Calculated properties

Within HISS + transition-state theory with a kT/h prefactor, V_N near the Si3N4/Al0.25Ga0.75N interface on the polar faces of Al0.25Ga0.75N (5.8 Å into the Al0.25Ga0.75N from interface 2, the N face, (000-1), of Al0.25Ga0.75N against Si3N4, total charge +2, reaction: H in the N vacancy → the vacancy + H on a nearby anion) (remark: one path at one site in one model; the products have a lower arrangement; not checked against measurements) is found to have a log10 k_−1 (k_−1 in s⁻¹, reverse step, ZPE-corrected) at 125 °C of 4.1 and a log10 k_−1 (k_−1 in s⁻¹, reverse step, ZPE-corrected) at 400 °C of 8.0. An In atom (bonded to 5 O at 2.08 to 2.18 Å; 2.5 Å from the defect's centre; 1.3 Å into the amorphous In2O3 from the interface) at an O vacancy with 2 N in place of 2 O beside it (charge +6; 1.3 Å into the amorphous In2O3 from the interface) in a stack of amorphous HfO2 on amorphous In2O3 was studied in PBEsol ΔSCF on HSE06 geometries (remark: atoms' shifts narrowly missed their lab check; one small model of the interface; includes a wider rearrangement of the stack; an unsure alignment; atoms move off their sites), where its In 3d chemical shift from the average binding energy in the bulk-like region of the amorphous In2O3 in the absence of the defect equals 0.33 eV, its In 3d initial-state shift with respect to the average binding energy in the interior of the amorphous In2O3 without the defect equals 0.31 eV and its In 3d binding energy shift arising from final-state effects, relative to the average line inside the amorphous In2O3 in the absence of the defect equals 0.02 eV.